Calculated properties

YPd<sub>2</sub>B (P6<sub>2</sub>22) | r2SCAN | states at the Fermi level 0.21 per eV per atom
Ni<sub>6</sub>ZnGe (P-6m2) | r2SCAN | states at the Fermi level 0.71 per eV per atom
U6Ni (I4/mcm) | r2SCAN | states at the Fermi level 1.78 per eV per atom
Nb<sub>4</sub>BTe<sub>5</sub> (C2/m) | r2SCAN | states at the Fermi level 0.29 per eV per atom
Hf<sub>2</sub>Ti<sub>2</sub>C<sub>3</sub> (C2/m) | r2SCAN | states at the Fermi level 0.34 per eV per atom
La<sub>2</sub>PtSn<sub>3</sub> (Cm) | r2SCAN | states at the Fermi level 0.36 per eV per atom
LaGa5 (I4/mmm) | r2SCAN | states at the Fermi level 0.24 per eV per atom
La8Rh2C (C2/m) | r2SCAN | states at the Fermi level 0.90 per eV per atom
YCuSi (P6<sub>3</sub>/mmc) | r2SCAN | states at the Fermi level 0.41 per eV per atom
Sm<sub>2</sub>Pd<sub>2</sub>Cd (P4/mbm) | r2SCAN | states at the Fermi level 0.64 per eV per atom
Ti<sub>5</sub>Te (P-62m) | r2SCAN | states at the Fermi level 1.03 per eV per atom
HfTiRu<sub>2</sub> (P4/mmm) | r2SCAN | states at the Fermi level 0.19 per eV per atom
Sc<sub>2</sub>Zn<sub>3</sub>Ge (Fmmm) | r2SCAN | states at the Fermi level 0.46 per eV per atom
LaPd6Sb4 (P-6m2) | r2SCAN | states at the Fermi level 0.35 per eV per atom
Hf<sub>5</sub>Ti (P-62m) | r2SCAN | states at the Fermi level 0.69 per eV per atom
RhPt<sub>5</sub>Zn<sub>4</sub> (P4/mmm) | r2SCAN | states at the Fermi level 0.36 per eV per atom